{"compound": "gamma-indium monoselenide", "space_group": "#160", "system": "Mo interstitial defect (Mo_i)", "method": "r2SCAN+rVV10", "remark": "this charge state isn't settled", "Q_Bader(Mo), q = +3 [e]": 1.28, "Q_Bader(Mo), q = +2 [e]": 1.14, "Q_Bader(Mo), q = +1 [e]": 0.99, "Q_Bader(Mo), q = -1 [e]": -0.05}
{"compound": "germanium telluride", "space_group": "#160", "system": "polar rhombohedral structure, in tension along [10-10], other stresses relaxed", "method": "PBEsol", "remark": "not checked against measurements; the functionals may not fail in the same way", "engineering tensile strain at peak stress [%]": 1.0}
{"compound": "TaCl5* + AlI3* → AlClI3* + TaCl4* on Al3Ta(110) (Al termination)", "method": "r2SCAN+rVV10//rev-vdW-DF2", "remark": "the same calculation in rev-vdW-DF2 missed its lab check; the path may rise further; a much lower path may exist; only an estimate, as no saddle converged; further bonds break past the saddle", "E_act vs. separately adsorbed reactants [eV]": 1.80}
{"compound": "the reaction AlH3Cl* → AlH3* + Cl* on Ir(111)", "method": "r2SCAN+rVV10//rev-vdW-DF2", "remark": "this method puts whole depositions too far uphill; a bond is so stretched that an adsorbate may be little more than its pieces", "ΔE_rxn (species adsorbed separately) [eV]": 1.10}
{"compound": "silicon", "space_group": "#227", "system": "Ge substituting for Si at the interstitial-type Frank partial, Burgers vector 1/3⟨111⟩, line along ⟨110⟩, fault plane (111), core structure: 5/7 ring, with every atom fourfold, one defect per 15.4 Å of line", "method": "r2SCAN", "d_NN(Ge) at the dislocation core, q = 0 [angstrom]": 2.42, "Löwdin Q(Ge), core site, charge state 0 [e]": -0.08, "separation between the most favourable binding site and the centre of the dislocation core in charge state 0 [angstrom]": 3.7, "excess Voronoi volume, in the undecorated dislocation core, of the lowest-energy site for defect charge 0 [%]": 10.2}
{"compound": "amorphous Si36F8O68 representing fluorosilicate glass (SiOF) with 7 at.% F", "system": "reaction Si-O + H2O → Si-OH + H-O of one molecule with one Si-O bond, attack at the Si of one SiO4 unit, 1.62 Å bond taken as typical, leaving O shared by 2 Si with a bridging angle of 150°", "method": "PBE0-D3(BJ) on r2SCAN+rVV10 geometries", "remark": "the same calculation in r2SCAN+rVV10 missed its lab check on reaction energies; the glass is a bond-switching model", "overall reaction energy from the free gas molecule and guest-free glass to the product (negative if downhill) [eV]": 0.40}
{"compound": "a free-standing (100) film of 6 cation layers cut from monoclinic (P21/c) HfO2", "system": "at +1.5% biaxial strain, bare", "method": "r2SCAN+rVV10", "remark": "not checked against measurements; the k-mesh can miss a band edge", "average bulk-based EA of the two surfaces [eV]": 3.48}
{"compound": "water attack facilitated by H3PO4(aq) on the SiN_x model cluster Si(NH2)3-NHSi(OH)3 with rupture of the Si–N bond", "system": "3 added explicit waters, c(etchant) = 1 mol/L, along the associative path", "method": "LC-ωPBE-D3(BJ)/SMD//B3LYP-D4", "remark": "this method missed its lab check", "G(Int7, adduct) − G(separated reactants) at 25 °C [kJ/mol]": -78.1, "Gibbs energy of the eighth transition state relative to the separated reactants (H transfer, 25 °C) [kJ/mol]": -59.2, "Gibbs energy of the eighth intermediate relative to the separated reactants (adduct, 25 °C) [kJ/mol]": -59.5, "Gibbs energy of the ninth transition state relative to the separated reactants (H transfer, 25 °C) [kJ/mol]": -45.7, "Gibbs energy of the ninth intermediate relative to the separated reactants (adduct, 25 °C) [kJ/mol]": -49.2, "Gibbs energy of the tenth transition state relative to the separated reactants (Si-N breaks, 25 °C) [kJ/mol]": -24.1}
{"compound": "PbTaS2", "space_group": "#194", "system": "r2SCAN-relaxed structure", "method": "PBEsol", "product of bulk resistivity and electron mean free path for current along a, with constant mean free path [×10⁻¹⁶ Ω m²]": 16.3, "ρλ along the c axis at constant λ [×10⁻¹⁶ Ω m²]": 47.9, "ρλ product (constant mean free path, from the direction-averaged conductivity) [×10⁻¹⁶ Ω m²]": 20.9}
{"compound": "layered hexagonal (held flat) AlN with B on 8.33% of the cation sites", "system": "clamped to the wurtzite phase's (0001) plane at +3% biaxial strain, one quasi-random Al44B4N48 cell", "method": "r2SCAN+rVV10", "average volume per cation [Å³]": 18.82, "c/a axial ratio": 1.387, "average in-plane normal stress, (σ_1 + σ_2)/2, tension positive [GPa]": -7.9}
{"compound": "adsorbed cyclo-C(CH3)CH2CH2CH2CH2CH2 on the (110) surface of molybdenum", "method": "rev-vdW-DF2", "remark": "this method missed its lab check", "ΔE_form (ref. CH4(g) and H2(g)) [eV]": 4.25}
{"compound": "MoS2 (3 ML, layer sequence AbA BcB AbA)", "system": "stacking order: bottom → top, anions: uppercase, doping: symmetric dual gate, carrier temperature: 300 K, geometry: fixed, step: top vacuum − bottom vacuum, each extrapolated to midway between the outermost atoms", "method": "LDA", "remark": "the same calculation in r2SCAN+rVV10 missed its lab check", "electrostatic potential difference across the stack at a hole concentration of 3×10¹³ cm⁻² [mV]": 0.0, "electrostatic potential difference across the stack at a hole concentration of 1×10¹³ cm⁻² [mV]": 0.0, "electrostatic potential difference across the stack at a hole concentration of 0.3×10¹³ cm⁻² [mV]": 0.0, "electrostatic potential step without doping [mV]": 0.0, "electrostatic potential step Δφ at a 2D electron density of 0.3×10¹³ cm⁻² [mV]": 0.0, "electrostatic potential step Δφ at a 2D electron density of 1×10¹³ cm⁻² [mV]": 0.0}
{"compound": "HZO", "space_group": "#2", "system": "C-for-O substitution (CO), chemically ordered alloy, 2i lattice site, neighbour shell of 1 Hf, 2 Zr and 1 O with mean radius 2.20 Å", "method": "DD-RSH-CAM", "nearest-neighbour C–O distance, charge state +6 [angstrom]": 1.26, "off-center displacement of C (charge state +6) [angstrom]": 2.48, "nearest-neighbour C–O distance, charge state +4 [angstrom]": 1.28, "off-center displacement of C (charge state +4) [angstrom]": 1.14, "nearest-neighbour C–O distance, charge state +3 [angstrom]": 1.36, "off-center displacement of C (charge state +3) [angstrom]": 1.00}
{"compound": "NH3 adsorbed on fluorinated bixbyite In2O3(111) with 3.4 bridging F per nm²", "system": "0.56 intact molecules per nm²", "method": "rev-vdW-DF2//r2SCAN+rVV10", "remark": "not checked against measurements", "adsorption energy (negative if bound) [eV]": -1.19}
{"compound": "bare Cu(111)", "system": "Cl atom (in Cl5Si2; bonded to Si; Cl-Si 2.07 Å) of reacted Si2Cl6 (split into Cl5Si2 (on Cu) and Cl (on Cu)), coverage 1.14 per nm²", "method": "r2SCAN on r2SCAN+rVV10 geometries", "remark": "other products may be lower", "atoms-in-molecules (AIM) charge on Cl in the ground state [e]": -0.73, "Bader charge on Cl in the core-hole state, including the charge of the hole [e]": -0.07, "adsorbate's uptake of Bader electrons in response to core ionisation (overstates the charge transfer)": 0.54}
{"compound": "gas-phase dissociative ionization e⁻ + GaCl2(OSiMe3) → GaCl(OSiMe3)⁺ (rearranged) + Cl + 2 e⁻", "method": "B2GP-PLYP-D3(BJ)//ωB97X-D3(BJ)", "remark": "not checked against measurements", "thermodynamic threshold energy at 0 K [eV]": 10.21}